Computed values

Q: What does rev-vdW-DF2//r2SCAN+rVV10 give for the reaction PH3(g) → PH2* + H* (dissociative adsorption; PH2 goes to the Ge atom and H to the P atom) at the two atoms of one dimer (bare Ge and bare P) on clean Ge(001)-2×1 (2.56 nm² cell) (remark: r2SCAN+rVV10 missed its lab check on barriers; the adsorbed state is at another site)?
A: The E_a (relative to the adsorbed state) is 0.93 eV.

Q: What does r2SCAN+rVV10 give for P6_3mc AlN ((0001) film, -1% epitaxial strain)?
A: The mass per unit volume is 3.330 g/cm³, the effective frequency of polar phonons polarised perpendicular to c is 697 1/cm and the ω_eff,∥ of the polar phonons (∥ c) is 637 1/cm.

Task: estimate the transition-state theory on HSE06-D3(BJ)//r2SCAN+rVV10 result for the reaction O-H* + Hf(MeCp)2Me2 → O-Hf(MeCp)Me2* + MeCpH (Hf(MeCp)2Me2 = dimethylbis(methylcyclopentadienyl)hafnium) on methylated amorphous SiO₂ with 2.8 Si-CH₃/nm² and 1.4 OH/nm² (model of SiOCH) (1.45 nm² supercell, gas pressure 10 Pa) (remark: r2SCAN+rVV10 missed its lab check on sticking probabilities; one patch of a glass that a learned potential made; the slab may have a lower form; with estimated vibrations).
Answer: log10 of the site-normalized net reaction rate in s⁻¹ at 150 °C, with competing channels neglected -8.1, log10 of the site-normalized net reaction rate in s⁻¹ at 250 °C, with competing channels neglected -7.1, log10 of the site-normalized net reaction rate in s⁻¹ at 350 °C, with competing channels neglected -6.3 and log10 of the site-normalized net reaction rate in s⁻¹ at 450 °C, with competing channels neglected -5.8

Task: estimate the RPBE-D3//r2SCAN+rVV10 result for H2O adsorbed on GaN(0001), with H on three in four of the top Ga atoms (molecularly adsorbed at 0.95 per nm²) (remark: not checked against measurements; the slab has an unscreened polarization field).
Answer: adsorbate binding energy E_b (more negative = stronger binding) -1.09 eV

Task: estimate the PBE0-D3(BJ)//ωB97X-D3(BJ) result for the gas-phase ion-pair formation e⁻ + SnCl3(NEt2) → SnCl3⁻ + NEt2⁺ (rearranged) + e⁻ (remark: not checked against measurements).
Answer: reaction threshold energy from thermochemistry at 0 K 3.55 eV

Q: What does RPBE ΔSCF on r2SCAN+rVV10 geometries give for an Al atom (bonded to 2 C and Cl) of gaseous chlorodimethylaluminium (AlMe2Cl) (molecule in isolation) (remark: its lab check passed, but lacked some of these elements; its calibration, in a metal, may not carry over)?
A: The Al 2p3/2 XPS binding energy on the vacuum scale with single-line experimental calibration is 80.34 eV.

Task: estimate the DFT (r2SCAN) result for an O atom (bonded to 2 In and 1 Ga; 2.58 Å from the defect) at an O vacancy holding one H (charge +1; as H on metal; the missing O was bonded to 4 In; nearest metals In at 2.0 Å, In at 2.4 Å, In at 2.5 Å, In at 2.6 Å and In at 3.2 Å) in non-crystalline In-Ga oxide of metal composition In:Ga = 3:1 (remark: not checked against measurements; a learned potential made the glass; without the cell's charged background, about 0.2 eV higher per unit of positive charge; with the core hole its sign may differ).
Answer: O 1s BE shift (initial state only) vs. mean O BE of the defect-free film -0.02 eV and ΔE_B(O 1s, initial state) with respect to the same site in the defect-free cell 0.15 eV

Task: estimate the r2SCAN-D4//PBE0-D3(BJ) result for gaseous RuOF4.
Answer: energy of the triplet relative to the singlet 15.5 kJ/mol

Q: What does DD-RSH-CAM give for Hf on Ga's site in zinc-blende GaP [F-43m] (remark: this method missed its lab check)?
A: The maximum stable charge state, q_max is 1 e and the lower limit of the stable charge states is -1 e.

Task: estimate the DFT (r2SCAN) result for an In atom (neighbours O at 2.13, 2.18, 2.19 and 2.41 Å; H at 1.77 Å; nearest metal Zn at 3.23 Å; 1.77 Å from the defect) at an O vacancy holding one H (charge -1; as H on metal; the missing O was bonded to 2 In and 1 Ga; nearest metals In at 2.0 Å, In at 2.3 Å, Ga at 2.4 Å, Ga at 3.0 Å and Zn at 3.5 Å) in a-InGaZnO (In:Ga:Zn = 3:1:2) (remark: such values missed their lab check, which had only other elements; a learned potential made the glass; metals trap two of the electrons, and in HSE06 such forms are almost never as stable as charge +1; the sign means little, as η is near 1).
Answer: ¹¹⁵In nuclear quadrupole coupling constant (C_Q) 207 MHz and η (EFG) 0.96

Q: What does DFT (PBEsol) give for interstitial C in NbSi2 [P6222] (remark: not checked against measurements)?
A: The defect formation energy relative to the lowest-energy C site at the Nb-rich limit where a native defect becomes spontaneous is 0.57 eV, the defect formation energy relative to the lowest-energy C site at the Si-rich limit where a native defect becomes spontaneous is 0.02 eV and the relative formation energy of C (most stable site = 0) at chemical potentials midway between the two limits is 0.00 eV.

Task: estimate the RPBE//rev-vdW-DF2 result for the reaction Si(CH3)(N(C(CH3)(NCH3))(CH3))* → Me-amd* + SiCH3* on Ni(111) (Me-amd: N,N'-dimethylacetamidinate).
Answer: barrier height from the adsorbed reactant to the transition state 0.20 eV

Q: What does HSE06 on r2SCAN geometries give for an O atom (bonded to 2 In and 1 Zn at 1.88 to 2.12 Å) in low-density amorphous InGaZnO₄ (5.24 g/cm³) (pristine structure from quench run 1) (remark: such values missed their lab check; a learned potential made the glass)?
A: The oxygen-17 quadrupolar coupling C_Q is 4.23 MHz.

Task: estimate the B2GP-PLYP-D3(BJ)//ωB97X-D3(BJ) result for the gas-phase dissociative ionization e⁻ + OsOF → OsF + O⁺ + 2 e⁻ (remark: not checked against measurements; includes a large, rough spin-orbit shift).
Answer: reaction threshold energy from thermochemistry at 0 K 19.86 eV

Q: What does LAK on r2SCAN geometries give for an In atom (bonded to 5 O at 2.05 to 2.22 Å) in a-InGaZnO (In:Ga:Zn = 5:1:3) (pristine structure from quench run 4) (remark: such values missed their lab check, which had only other elements; a learned potential made the glass)?
A: The ¹¹⁵In nuclear quadrupole coupling constant (C_Q) is 172 MHz.

Task: estimate the harmonic transition-state theory on rev-vdW-DF2 result for the reaction CH3C(C)CHC* + O* → CH2C(C)CHC* + OH* on Ru(0001) (remark: this method missed its lab check on barriers).
Answer: log10 of the forward rate coefficient in s⁻¹ per surface site at 200 °C, for unit coverages of the reactants -2.0, log10 of the forward rate coefficient in s⁻¹ per surface site at 300 °C, for unit coverages of the reactants 0.5, log10 of the forward rate coefficient in s⁻¹ per surface site at 400 °C, for unit coverages of the reactants 2.3 and log10 of the site-normalized backward rate constant in s⁻¹ at unit coverages, 300 °C 6.0

Task: estimate the r2SCAN + transition-state theory result for oxygen vacancy (V_O) in amorphous indium gallium zinc oxide with In:Ga:Zn = 2:1:1 (171-atom model no. 7) (remark: a learned potential made the glass; not checked against measurements; corrected for the glass's own relaxation).
Answer: base-10 logarithm of the defect diffusivity in cm²/s at 100 °C in the +2 charge state -18.9, base-10 logarithm of the defect diffusivity in cm²/s at 200 °C in the +2 charge state -15.1, base-10 logarithm of the defect diffusivity in cm²/s at 300 °C in the +2 charge state -12.6 and base-10 logarithm of the defect diffusivity in cm²/s at 400 °C in the +2 charge state -10.9

Q: What does hybrid DFT (HSE06) give for Zn_Sn in free-standing puckered monolayer SnS (remark: not checked against measurements)?
A: The formation energy when neutral (from hcp Zn and α-Sn) is -0.37 eV.

Task: estimate the r2SCAN+rVV10 result for vacancy-compensated Ca-doped Hf₀.₅Zr₀.₅O₂ (monoclinic, P21/c) with 3.12% Ca on cation sites and 1.56% vacancies on O sites (-3% biaxial strain relative to the polar phase's (001) plane, lowest-energy orientation for this phase, one Zr₁₆Hf₁₅CaO₆₃ SQS cell).
Answer: effective coordination of O atoms 3.3 and mean interatomic distance from O to its bonded neighbors 2.106 angstrom

Task: estimate the harmonic transition-state theory on RPBE//rev-vdW-DF2 result for AlClI₃* → AlI₃* + Cl* on the Al-terminated θ-CuAl₂(001) surface (remark: no saddle was found on the path).
Answer: log10 of the site-normalized backward rate constant in s⁻¹ at unit coverages, 300 °C 9.2

Task: estimate the LAK on r2SCAN geometries result for an In atom (bonded to 5 O; to 6 O without the defect; 2.19 Å from the defect) at an O vacancy (charge +2; the missing O was bonded to 2 In and 1 Zn; nearest metals Zn at 2.1 Å, In at 2.2 Å, In at 2.3 Å, In at 3.3 Å and Zn at 3.5 Å) in amorphous In-Ga-Zn oxide (In:Ga:Zn = 2:1:3) (remark: such values missed their lab check, which had only other elements; a learned potential made the glass; the sign means little, as η is near 1).
Answer: ¹¹⁵In nuclear quadrupole coupling constant (C_Q) -192 MHz

Q: What does B2GP-PLYP-D3(BJ)//ωB97X-D3(BJ) give for gaseous RuMeCl (name: chloro(methyl)ruthenium) (remark: not checked against measurements; a ground state's spin is unsure; spin-contaminated)?
A: The ionisation energy (vertical) is 9.25 eV.

Q: What does r2SCAN+rVV10 give for a metal–ferroelectric–metal stack (P4mm PbZr₀.₅Ti₀.₅O₃ (001) film, RuO₂ (101) electrodes with O termination, short-circuited) (11 cation planes thick, ending in PbO, ordered alloy, rutile RuO2 strained to fit the film, single domain) (remark: not checked against measurements; the electrode is strained by up to 5.5%; an interface reacted)?
A: The out-of-plane polarization of the mid-film structure, evaluated at zero field is 74.1 μC cm⁻², the electric displacement at the centre of the film is 71.9 μC cm⁻² and the out-of-plane strain at the film center relative to bulk with the same in-plane lattice parameters is -1.2 %.

Q: What does CCSD(T)//ωB97X-D3(BJ) give for the gas-phase bond fission of SF₅Cl yielding SF₄Cl + F (remark: not checked against measurements)?
A: The bond dissociation energy (BDE) at 0 K is 4.02 eV.

Q: What does ωB97M-V/C-PCM//B3LYP-D4 give for the aqueous cleavage of the Ge-Si bond of Ge(OSiH3)2(SiH3)-SiH3 (a cluster model of SiGe under its native oxide) by F⁻ (plus 3 explicit H2O, etchant conc. 1 M, proceeding associatively) (remark: this method missed its lab check; no saddle was found, so a constrained structure stands in for it)?
A: The Gibbs energy of activation Δ‡G for TS1 measured from the isolated reactants (formation of the Ge-F bond, 25 °C) is 38.0 kJ/mol.

Q: What does r2SCAN on r2SCAN+rVV10 geometries give for a freestanding ZrO₂ membrane with (112) faces and 8 cation layers, derived from the tetragonal P42/nmc polymorph (O exchanged for NH on both surfaces at 3 per 37 Å² each, indexed to lattice parameters 3.6, 3.6 and 5.2 Å) (remark: not checked against measurements; sensitive to the arrangement of H)?
A: The unsigned vacuum potential jump ΔV_vac between opposite faces is 0.00 eV.

Task: estimate the hybrid DFT (HSE06) result for free-standing hexagonal BN monolayer with one N atom replaced by Si (remark: depends on the cell's size; not checked against measurements).
Answer: formation energy when neutral (from diamond-structure Si and N2 gas) 7.73 eV

Task: estimate the HSE06 on r2SCAN geometries result for a Ga atom (bonded to 4 O; 3.72 Å from the defect) (the higher in coupling of 2 such) at an O vacancy (charge 0; the missing O was bonded to 3 In and 1 Ga; nearest metals In at 1.3 Å, Ga at 2.0 Å, In at 2.4 Å, In at 2.5 Å and Zn at 3.1 Å) in a-InGaZnO (In:Ga:Zn = 1:2:1) (remark: such values missed their lab check; a learned potential made the glass).
Answer: ⁷¹Ga QCC (C_Q) 20.5 MHz

Task: estimate the optB88-vdW//rev-vdW-DF2 result for the elementary step CHCHC* + * → CHC* + CH* on Mo(321) (remark: not checked against measurements).
Answer: ΔE of reaction with adsorbates at infinite separation -0.24 eV

Task: estimate the B2GP-PLYP-D3(BJ)//ωB97X-D3(BJ) result for Cl⁻ production by DEA to gas-phase SiCl(NH₃) with Si(NH₃) as the neutral fragment (remark: not checked against measurements).
Answer: reaction threshold energy from thermochemistry at 0 K 0.75 eV

Task: estimate the ωB97M(2)//PBE0-D3(BJ) result for the gas-phase reaction SiMeCl3 → SiMeCl2 + Cl.
Answer: bond-breaking enthalpy at 298 K 470.9 kJ/mol

Q: What does scalar-relativistic PBE0 give for a pair of neutral He and Re atoms in vacuum (lowest state found, E(AB) − E(A) − E(B)) (remark: not checked against measurements)?
A: The V(r = 0.1 Å) is 9245.1 eV, the V(r = 0.125 Å) is 6318.4 eV, the V(r = 0.15 Å) is 4513.8 eV, the V(r = 0.2 Å) is 2500.8 eV, the V(r = 0.25 Å) is 1518.0 eV and the V(r = 0.3 Å) is 992.1 eV.